First-principles data

r2SCAN + SOC + Boltzmann transport predicts that Ru2B3 (P6_3/mmc) (remark: the same calculation in r2SCAN missed its lab check) has a phonon-limited electrical resistivity along a at 373 K of 5.92 uOhm cm, a c-axis phonon-limited resistivity at 373 K of 12.0 uOhm cm and an average electrical resistivity over crystal directions at 373 K, phonon scattering only of 7.12 uOhm cm.
PBEsol + Boltzmann transport predicts that Ag2SrSi2 (I4/mmm) (remark: the same calculation in r2SCAN missed its lab check) has a phonon-limited electrical resistivity along a at 373 K of 14.1 uOhm cm, a c-axis phonon-limited resistivity at 373 K of 9.30 uOhm cm and an average electrical resistivity over crystal directions at 373 K, phonon scattering only of 12.0 uOhm cm.
RPBE + Boltzmann transport gives SrAg2Ge2 (I4/mmm) (remark: the same calculation in r2SCAN missed its lab check) a phonon-limited electrical resistivity along a at 373 K of 25.9 uOhm cm, a c-axis phonon-limited resistivity at 373 K of 12.1 uOhm cm and an average electrical resistivity over crystal directions at 373 K, phonon scattering only of 18.7 uOhm cm.
PBEsol + Boltzmann transport gives L10 PdZn (P4/mmm) (remark: the same calculation in r2SCAN missed its lab check) a phonon-limited electrical resistivity along a at 373 K of 5.97 uOhm cm, a c-axis phonon-limited resistivity at 373 K of 3.14 uOhm cm and an average electrical resistivity over crystal directions at 373 K, phonon scattering only of 4.59 uOhm cm.
r2SCAN + Boltzmann transport predicts that Ti2AlC MAX phase (P63/mmc) (remark: this method missed its lab check) has a phonon-limited electrical resistivity along a at 373 K of 11.3 uOhm cm, a c-axis phonon-limited resistivity at 373 K of 43.8 uOhm cm and an average electrical resistivity over crystal directions at 373 K, phonon scattering only of 15.1 uOhm cm.
PBEsol + Boltzmann transport predicts that Co2CaSi2 (I4/mmm) (remark: the same calculation in r2SCAN missed its lab check) has a phonon-limited electrical resistivity along a at 373 K of 18.4 uOhm cm, a c-axis phonon-limited resistivity at 373 K of 11.4 uOhm cm and an average electrical resistivity over crystal directions at 373 K, phonon scattering only of 15.2 uOhm cm.
r2SCAN + SOC + Boltzmann transport gives NiAs-type SnCu (remark: the same calculation in r2SCAN missed its lab check) a phonon-limited electrical resistivity along a at 373 K of 7.06 uOhm cm, a c-axis phonon-limited resistivity at 373 K of 9.37 uOhm cm and an average electrical resistivity over crystal directions at 373 K, phonon scattering only of 7.69 uOhm cm.
RPBE + Boltzmann transport gives Al2Mg (I4_1/amd) (remark: the same calculation in r2SCAN missed its lab check) a phonon-limited electrical resistivity along a at 373 K of 8.10 uOhm cm, a c-axis phonon-limited resistivity at 373 K of 9.20 uOhm cm and an average electrical resistivity over crystal directions at 373 K, phonon scattering only of 8.43 uOhm cm.
r2SCAN + Boltzmann transport predicts that hcp ruthenium has a phonon-limited electrical resistivity along a at 373 K of 9.15 uOhm cm, a c-axis phonon-limited resistivity at 373 K of 7.02 uOhm cm and an average electrical resistivity over crystal directions at 373 K, phonon scattering only of 8.31 uOhm cm.
RPBE + Boltzmann transport predicts that LuIr3B2 (P6/mmm) (remark: the same calculation in r2SCAN missed its lab check; the phonons aren't converged; the lattice has imaginary phonons at 295 K in one or more functionals; the mean free path is too short for Boltzmann transport to be reliable) has a phonon-limited electrical resistivity along a at 373 K of 148 uOhm cm, a c-axis phonon-limited resistivity at 373 K of 36.0 uOhm cm and an average electrical resistivity over crystal directions at 373 K, phonon scattering only of 72.6 uOhm cm.
r2SCAN + SOC + Boltzmann transport gives Re3N (P-6m2) (remark: the same calculation in r2SCAN missed its lab check) a phonon-limited electrical resistivity along a at 373 K of 23.4 uOhm cm, a c-axis phonon-limited resistivity at 373 K of 15.7 uOhm cm and an average electrical resistivity over crystal directions at 373 K, phonon scattering only of 20.1 uOhm cm.
PBEsol + Boltzmann transport predicts that Pt2CuIn (P4/mmm) (remark: the same calculation in r2SCAN missed its lab check) has a phonon-limited electrical resistivity along a at 373 K of 11.2 uOhm cm, a c-axis phonon-limited resistivity at 373 K of 6.84 uOhm cm and an average electrical resistivity over crystal directions at 373 K, phonon scattering only of 9.26 uOhm cm.